Within PBEsol+SOC, Mg6InAl (P4/mmm) is found to have a density of states within about 0.4 eV of the Fermi energy of 0.417 states/eV per atom.